Computed values

r²SCAN molecular dynamics gives the recoil ejection of O from the surface of reconstructed, unterminated β-Ga2O3(010) slab (one trajectory, outermost O atom with 2 O-Ga bonds to the surface given 9.368 eV at 50° from the outward surface normal, random unshadowed azimuth, cell area 1.37 nm², T = 0 K) a local moment μ_O (within atomic spheres, t = 7.97 fs) of 0.00 μ_B, a local moment μ_O (within atomic spheres, t = 17.2 fs) of 0.68 μ_B, a local moment μ_O (within atomic spheres, t = 27.83 fs) of 1.02 μ_B, a local moment μ_O (within atomic spheres, t = 43.35 fs) of 1.28 μ_B and a local moment μ_O (within atomic spheres, t = 66.94 fs) of 1.46 μ_B.